Computed values

CrFe4Co (space group P4/mmm, no. 123) / r2SCAN meta-GGA / abs. cross section per particle volume (small sphere in water, 400–700 nm) 9.9 μm²/μm³ / abs. cross section per particle volume (small sphere in water, 700–1350 nm) 4.6 μm²/μm³